Calculated properties

NdNi2Si2 in I4/mmm, (103) surface | the study of adsorption in BEEF-vdW (on RPBE's structures) | standard deviation of the nitrogen adsorption energy over the BEEF-vdW ensemble 0.33 eV